crystal	theory	remark	energy required to break the bond at T = 0 K [eV]
Si(SiH$_3$)Cl$_3$(g) dissociating to SiCl$_3$(g) and SiH$_3$(g)	PBE0-D3(BJ)//ωB97X-D3(BJ)	not checked against measurements	3.20
the gas-phase dissociation TeMeCl → TeCl + CH3	CCSD(T)//ωB97X-D3(BJ)	not checked against measurements	2.21
reaction PO$_2$I(g) → POI(g) + O(g)	PBE0-D3(BJ)//ωB97X-D3(BJ)	not checked against measurements	4.96
the gas-phase dissociation BH2(SiMe3) → BH(SiMe3) + H	ωB97M-V//ωB97X-D3(BJ)	not checked against measurements	4.30
gas-phase dissociation SiMe2(nPr) → SiMe(nPr) + CH3	PBE0-D3(BJ)//ωB97X-D3(BJ)	not checked against measurements	2.81
reaction B(O)H(g) → BO(g) + H(g)	r2SCAN-D4//ωB97X-D3(BJ)	not checked against measurements	4.56
reaction GeH(OH)(g) → Ge(OH)(g) + H(g)	r2SCAN-D4//ωB97X-D3(BJ)	not checked against measurements	2.80
YCl$_3$(OH$_2$)(g) dissociating to YCl$_3$(g) and H$_2$O(g)	B2GP-PLYP-D3(BJ)//ωB97X-D3(BJ)	not checked against measurements	1.21
reaction SiHCl(g) → SiCl(g) + H(g)	ωB97M-V//ωB97X-D3(BJ)	not checked against measurements	3.14
the gas-phase dissociation SnOI2 → SnOI + I	ωB97M-V//ωB97X-D3(BJ)	not checked against measurements	1.63
the gas-phase dissociation V(OH)3 → V(OH)2 + OH	r2SCAN-D4//ωB97X-D3(BJ)	not checked against measurements	4.05
gas-phase dissociation SiH2MeCl → SiH2Cl + CH3	PBE0-D3(BJ)//ωB97X-D3(BJ)	not checked against measurements	3.74